Computed values

Task: estimate the DFT (r2SCAN) result for CuGe2P3 (space group Imm2).
Answer: magnetization M 0.00 μB/atom

Q: What does DFT (r2SCAN) give for AgTiO3 (space group #204)?
A: The magnetization M is 0.00 μB/atom.

Task: estimate the DFT (r2SCAN) result for ScTi2Rh4Sb (space group #123).
Answer: magnetization M 0.00 μB/atom

Q: What does r2SCAN+rVV10 give for Li9Mn2P4H (space group I4/m)?
A: The magnetization M is 0.00 μB/atom.

Task: estimate the DFT (r2SCAN) result for potassium hexafluoroiodate (space group #146).
Answer: magnetization M 0.00 μB/atom

Task: estimate the DFT (r2SCAN) result for Ba3FeO5 (space group #140).
Answer: magnetization M 0.00 μB/atom

Q: What does DFT (r2SCAN) give for Li3Tl5Ag2O10 (space group #12)?
A: The magnetization M is 0.00 μB/atom.

Q: What does DFT (r2SCAN) give for CrCoNi3B5 (space group #38)?
A: The magnetization M is 0.00 μB/atom.

Task: estimate the r2SCAN+rVV10 result for calcium perchlorate (space group #15).
Answer: magnetization M 0.00 μB/atom

Task: estimate the DFT (r2SCAN) result for NbBe3 (space group R-3m).
Answer: magnetization M 0.00 μB/atom

Q: What does DFT (r2SCAN) give for hexagonal InGaO3 (space group P63/mmc)?
A: The magnetization M is 0.00 μB/atom.

Q: What does DFT (r2SCAN) give for BiHfTaO6 (space group Pna21)?
A: The magnetization M is 0.00 μB/atom.

Task: estimate the DFT (r2SCAN) result for CsAgF2 (space group #152).
Answer: magnetization M 0.00 μB/atom

Task: estimate the r2SCAN+rVV10 result for NaZnAs (space group #129).
Answer: magnetization M 0.00 μB/atom

Task: estimate the DFT-PBE result for Dy3InN (space group #221) (remark: 4f moments left out).
Answer: magnetization M 0.00 μB/atom

Q: What does DFT (r2SCAN) give for Fe3Ir4Al (space group #123)?
A: The magnetization M is 0.61 μB/atom.